First-principles data

Crystal & Symmetry & Method & Remark & Result \\
\hline
BaB2HfO6 & R-3 & r2SCANh & - & calculated smallest valence-to-conduction band gap at the same k-point 6.337 eV \\
BaSrPBr & R3m & DFT-r2SCAN & without LO-TO splitting & highest-frequency Γ mode without LO–TO splitting 241 1/cm \\
Li2InGaS4 & I-4 & DFT-HSE06 & without LO-TO splitting & highest-frequency Γ mode without LO–TO splitting 378 1/cm \\
MgHgZn2Te4 & I-4 & DFT-PBEsol & - & electron effective mass m* 0.08 m0 \\